First-principles data

AM05 run on willemite-II Si3N4 (space group I-43d), gallium incorporated on the silicon sublattice, 1 in 12 finished: total magnetic moment per cell = 1 Bohr magnetons, largest atomic spin magnetic moment = 0.096 Bohr magnetons
PBEsol run on TbYFe4 (space group F-43m), Zr substituting for Y, 1 in 4 finished: total magnetic moment per cell = 48.19 Bohr magnetons, largest atomic spin magnetic moment = 5.706 Bohr magnetons
PBE run on Ga1 S1, tin incorporated on the gallium sublattice in a sheet, 1 in 18 (remark: doubtful: the moment doesn't fit the electron count, so bands are partly filled on this k-mesh) finished: total magnetic moment per cell = 0.500 Bohr magnetons, largest atomic spin magnetic moment = 0.064 Bohr magnetons
PBE run on monoclinic K1 La1 O6 Ti2 (space group Cm), neutral vacancy on the titanium sublattice (site 2 of 2), 30-atom cell finished: total magnetic moment per cell = 4.001 Bohr magnetons, largest atomic spin magnetic moment = 0.693 Bohr magnetons
r²SCAN+D3(BJ) run on rhombohedral ordered YGa0.5In0.5N2 (space group R-3m), neutral vacancy on the indium sublattice, 32-atom cell (remark: doubtful: the moment doesn't fit the electron count, so bands are partly filled on this k-mesh) finished: total magnetic moment per cell = 2.811 Bohr magnetons, largest atomic spin magnetic moment = 0.292 Bohr magnetons
PBEsol run on orthorhombic ordered Hf0.25Zr0.25Ti0.5O2 (space group C222), neutral vacancy on the oxygen sublattice (next to 2 Ti and 1 Zr), 36-atom cell (remark: doubtful: the moment doesn't fit the electron count, so bands are partly filled on this k-mesh) finished: total magnetic moment per cell = 1.334 Bohr magnetons, largest atomic spin magnetic moment = 0.158 Bohr magnetons
revPBE+D3(BJ) run on eitelite Na2MgC2O6, chlorine incorporated on the oxygen sublattice, 1 in 24 finished: total magnetic moment per cell = 1 Bohr magnetons, largest atomic spin magnetic moment = 0.171 Bohr magnetons
HSE06 run on 3C-GeC, phosphorus incorporated on the carbon sublattice, 1 in 16 (remark: doubtful) finished: total magnetic moment per cell = 0.250 Bohr magnetons, largest atomic spin magnetic moment = 0.010 Bohr magnetons
PBE run on tetragonal ordered AlP0.8As0.2 (space group I-4), neutral aluminum on the arsenic site, 40-atom cell finished: total magnetic moment per cell = 1.999 Bohr magnetons, largest atomic spin magnetic moment = 0.160 Bohr magnetons
PBE run on marcasite-type OsAs2, manganese incorporated on the osmium sublattice, under +0.5% of biaxial strain in the (010) plane, 1 in 8 finished: total magnetic moment per cell = 1.056 Bohr magnetons, largest atomic spin magnetic moment = 1.477 Bohr magnetons
PBE run on wurtzite AlN (space group P63mc), Cd substituting for Al, 1 in 18 finished: total magnetic moment per cell = 1 Bohr magnetons, largest atomic spin magnetic moment = 0.193 Bohr magnetons
LDA run on trigonal Al1 B1 N1 P1 (space group P3m1), tin incorporated on the aluminum sublattice, 1 in 9 (remark: doubtful) finished: total magnetic moment per cell = 0.333 Bohr magnetons, largest atomic spin magnetic moment = 0.109 Bohr magnetons